diamond cubic silicon, Li interstitial, q = +1 by HSE06 → interatomic separation r(Li-Si) for the 4 Si atoms closest to Li 2.43 Å, Li–Si bond-stretching force constant (4 nearest Si neighbours) 2.7 eV/Å², lithium–silicon separation for the 5th to 10th closest neighbouring silicon atoms 2.73 Å, k<sub>stretch</sub>(Li–Si) for the 5th–10th nearest Si 0.9 eV/Å²